| Formula | Symmetry | Functional | Remark | Mixing energy relative to In₂CrO₆ and Sc₂CrO₆ in the I4̄2m structure [meV per atom] |
|---|---|---|---|---|
| CrInScO₆ | Fmm2 | hybrid DFT (HSE06) | doubtful: it includes the strain energy of another functional's geometry | 14.97 |